Formula; Space group; Case; Method; Mean density of states in a window of roughly ±0.4 eV centred on EF [states/eV per atom]
tetragonal Pb2HfNbO6; I4mm, No. 107; neutral oxygen vacancy (VO) (site 3 of 3), simulation box of 30 atoms; r2SCAN; 0.337
orthorhombic Ti2NbRuAl4; Pmmm, No. 47; neutral hydrogen interstitial defect (H_i), simulation box of 32 atoms; LDA; 0.636
tetragonal Rb2PdAgF6; I4/mmm, No. 139; -; PBEsol; 0.279
hexagonal MgScAu2; P6_3/mmc, No. 194; neutral gold vacancy (VAu), simulation box of 32 atoms; HSE03; 0.486
L10 AuCu; P4/mmm; Si substituting for Cu, 1 in 16; HISS; 0.223
triclinic Ba2Pt2Ga3Pb; P1, No. 1; -; r2SCAN; 0.494
trigonal TaWMo3N5; P3m1, No. 156; neutral nitrogen vacancy (VN) (site 3 of 5), simulation box of 40 atoms; OFR2; 0.483
cubic SrPt4In; F-43m, No. 216; aluminum at the indium position (AlIn), 1-in-4 replacement; r2SCAN; 0.428
orthorhombic Rh3CuAl4; Pmmm, No. 47; neutral aluminum antisite on the rhodium site (AlRh) (site 1 of 2), simulation box of 32 atoms; r2SCAN+D3(BJ)-ATM; 0.335
tetragonal TaTi2NbAl4; I4/mmm, No. 139; -; BEEF-vdW; 0.693
rhombohedral PdNi3GeSi3; R3, No. 146; zinc at the palladium position (ZnPd), 1-in-4 replacement; PBEsol; 0.425
triclinic AgHgF6; P-1, No. 2; neutral mercury vacancy (VHg), simulation box of 32 atoms; HISS; 0.097